First-principles data

Within r2SCAN, NaCuZrO3 (Cmcm) is found to have an average electron effective mass of 1.00 m_0.
CdZn5STe3Se2 (Pm) was studied in GLLB-SC, where its average electron effective mass equals 0.11 m_0.
Within rVV10, C6Al2Cl10N2S4 (P-1) (remark: doubtful) is found to have an average electron effective mass of 1.82 m_0.
Within rSCAN, RbBrCl2 (R-3m) (+2% biaxial strain in the (0001) plane, other dimensions held) is found to have an average electron effective mass of 1.09 m_0.
NaFeAlH6 (P312) (-0.75% biaxial strain in the (0001) plane) was studied in PBEsol, where its average electron effective mass equals 1.06 m_0.
CsZn2I5 (C2) was studied in PBEsol+D3, where its average electron effective mass equals 0.35 m_0.
NaMg2AlSe4 (I-42m) was studied in vdW-DF, where its average electron effective mass equals 0.22 m_0.
K5AuP2 (R-3m) was studied in PBEsol, where its average electron effective mass equals 0.26 m_0.
Experiment gives unstrained InP (zincblende, F-43m) an electron mass of 0.08 m_e (298 K). Within optB86b-vdW, zinc-blende InP (F-43m) (+4.5% shear strain between [001] and [110]) is found to have an average electron effective mass of 0.04 m_0.
Sc2Se2Te (Immm) was studied in mBJ, where its average electron effective mass equals 0.77 m_0.
Within PBEsol, NaCu2InTiSe4 (P-42m) (on the lattice of Cu2AgInTiSe4) is found to have an average electron effective mass of 0.62 m_0.
K2TaSBr5 (I4mm) was studied in HSE06 (remark: doubtful), where its average electron effective mass equals 1.22 m_0.
BaSrScNbO6 (R3) was studied in r2SCAN (remark: doubtful: two programs disagree under PBEsol), where its average electron effective mass equals 0.71 m_0.
Al2B6N5P3 (P3m1) was studied in r2SCAN (remark: doubtful), where its average electron effective mass equals 0.66 m_0.
C2N2Te4 (P21/c) was studied in HSE06+D3(BJ), where its average electron effective mass equals 0.91 m_0.
SnHg4SeTe4 (Imm2) was studied in r2SCAN, where its average electron effective mass equals 0.28 m_0.